interstitial O in loosely packed, low-density amorphous InGaZnO4 (5.24 g/cm³), site of a peroxide dumbbell at defect charge 0, one O lying 1.89 Å from Ga and 2.11 Å from Zn, its partner 1.93 Å from Ga and 2.18 Å from Zn
functional: DD-PBE0
remark: a learned potential made the glass; not checked against measurements, and a related check on crystals missed; a single hole may be bound too weakly; one site in one model; a lower form of another sort isn't counted
effective correlation energy U: -1.72 eV

interstitial C near the interface of SiO2 on the polar faces of 4H-SiC, 4H-SiC(0001) Si-face/SiO2 interface 1, site 0.5 Å on the 4H-SiC side, 2 C and 1 Si bonds at charge +2 vs. 1 C and 3 Si bonds at charge -2
functional: HISS
remark: one site in one model; a lower state of another sort isn't counted; its depth differs with its charge; the same calculation in HSE06 missed its lab check
effective correlation energy U (charge -1): 0.95 eV